Simulation summary

Calculations on SnPbSi2Ge4 (space group Pm) with DFT-PBE yield a V/N of 26.3 Å^3/atom.
Calculations on tetragonal ordered RbCl₀.₅Br₀.₅ (space group P4/mmm, #123) with DFT-PBE yield a V/N of 34.5 Å^3/atom.
Calculations on rhombohedral PbS₂Sn (space group R3̄m, #166) with PET-OMat-S (machine-learned potential) yield a V/N of 26.0 Å^3/atom.
With SCAN, we obtain for rhombohedral Al₃As₆Ga₄P (space group R3m, #160) (pressure: 3 GPa) a V/N of 21.6 Å^3/atom.